Computed values

Q: What does hybrid DFT (HSE06) give for cubic CaMn7O12 (space group Im-3) (remark: not the ground state)?
A: The largest on-site spin moment is 3.607 μ_B.